First-principles data

| crystal | space group | system | method | remark | surface formation energy [J/m^2] |
|---|---|---|---|---|---|
| (11-20)-oriented AsClMg2 surface | R3m, #160 | 10.9 Å slab | RPBE | doubtful: it includes the strain energy of another functional's geometry | -0.07 |
| (100)-oriented ordered Hf0.4Zr0.6N surface | C2/m, #12 | 9.3 Å slab | MACE-MPA-0 (machine-learned potential) | - | 2.51 |